Calculated properties

Formula & Case & Theory & Remark & Quadrupole coupling C_Q of ¹⁷O [MHz] \\
\hline
amorphous InGaZnO4 & O atom (bonded to 2 In, 1 Ga and 1 Zn; 3.80 Å from the defect) at interstitial H (charge -1; as H on metal; nearest metals Zn at 1.7 Å, Zn at 1.8 Å, In at 2.2 Å, Zn at 2.5 Å and In at 3.2 Å) & HSE06 on r2SCAN geometries & such values missed their lab check; a learned potential made the glass; usually not the lowest form at this charge & -1.52 \\